Computed values

At the DFT-r2SCAN level, MgPdZn3 (P2_1/m) shows a color coordinate L* of 86, a color coordinate a* of 3, a yellowness (b*) of 5 and a C* of 6.
At the DFT-r2SCAN level, Ca3Rh2Pt2Ge4 (Immm) shows a color coordinate L* of 79, a color coordinate a* of -1, a yellowness (b*) of 4 and a C* of 4.
According to DFT-r2SCAN, Ba3Cu2Zn2P4 (P-3m1) has a color coordinate L* of 69, a color coordinate a* of 0.00, a yellowness (b*) of 5 and a C* of 5.
According to DFT-r2SCAN, Nb2Rh3Pd3 (Pmmm) has a color coordinate L* of 84, a color coordinate a* of 0.00, a yellowness (b*) of -1 and a C* of 1.
At the DFT-r2SCAN level, Y2PdPt3Al4 (P-4m2) shows a color coordinate L* of 81, a color coordinate a* of 2, a yellowness (b*) of 8 and a C* of 9.
According to DFT-r2SCAN, Y8CuSe4S3 (R-3m) has a color coordinate L* of 69, a color coordinate a* of 7, a yellowness (b*) of 23 and a C* of 24.
At the DFT-r2SCAN level, MnRh3 (Pm-3m) shows a color coordinate L* of 88, a color coordinate a* of 2, a yellowness (b*) of 3 and a C* of 4.
According to DFT-r2SCAN, TiCu3Zn (Cmcm) has a color coordinate L* of 75, a color coordinate a* of 2, a yellowness (b*) of 6 and a C* of 6.
At the DFT-r2SCAN level, Sc2Pd9Sb (P4/mmm) shows a color coordinate L* of 80, a color coordinate a* of 0.00, a yellowness (b*) of -6 and a C* of 6.
At the DFT-r2SCAN level, Ba2Ir2ZnSn3 (Cm) shows a color coordinate L* of 70, a color coordinate a* of 3, a yellowness (b*) of 1 and a C* of 3.
According to r2SCAN+rVV10, Sr2CaPd3Sb4 (P-4m2) has a color coordinate L* of 63, a color coordinate a* of 6, a yellowness (b*) of -4 and a C* of 7.
According to DFT-r2SCAN, Ba2Pt7Al12 (P-6) has a color coordinate L* of 77, a color coordinate a* of 2, a yellowness (b*) of 6 and a C* of 7.
According to DFT-r2SCAN, Sr2MgTaO6 (Fm-3m) has a color coordinate L* of 28, a color coordinate a* of -3, a yellowness (b*) of -11 and a C* of 11.
According to r2SCAN+rVV10, BiSbP (P-1) has a color coordinate L* of 82, a color coordinate a* of -2, a yellowness (b*) of -1 and a C* of 2.
According to DFT-r2SCAN, Ca2Ag6Ga3 (P-62m) has a color coordinate L* of 89, a color coordinate a* of -1, a yellowness (b*) of 3 and a C* of 4.
At the DFT-r2SCAN level, Sc2CuAl (Amm2) shows a color coordinate L* of 76, a color coordinate a* of 5, a yellowness (b*) of 12 and a C* of 13.
According to DFT-r2SCAN, ZrNb3Sn2C2 (P3m1) has a color coordinate L* of 73, a color coordinate a* of 3, a yellowness (b*) of -1 and a C* of 3.
According to DFT-r2SCAN, SrRh4Si3 (P4/mmm) has a color coordinate L* of 77, a color coordinate a* of 2, a yellowness (b*) of 4 and a C* of 5.
According to DFT-r2SCAN, A15 Cr3Ge has a color coordinate L* of 78, a color coordinate a* of 1, a yellowness (b*) of -1 and a C* of 2.
According to DFT-r2SCAN, Ta5Ga2C3 (R-3m) has a color coordinate L* of 80, a color coordinate a* of -1, a yellowness (b*) of 2 and a C* of 2.
At the DFT-r2SCAN level, Y2CoIrSi4 (Amm2) shows a color coordinate L* of 73, a color coordinate a* of 3, a yellowness (b*) of 4 and a C* of 5.
According to DFT-r2SCAN, FeIr5Al4 (P4/mmm) has a color coordinate L* of 73, a color coordinate a* of 2, a yellowness (b*) of -1 and a C* of 2.
According to DFT-r2SCAN, TiP-type HfP (P6_3/mmc) has a color coordinate L* of 77, a color coordinate a* of -3, a yellowness (b*) of 9 and a C* of 10.
According to DFT-r2SCAN, V5Si3N (P6_3/mcm) has a color coordinate L* of 76, a color coordinate a* of 1, a yellowness (b*) of 3 and a C* of 3.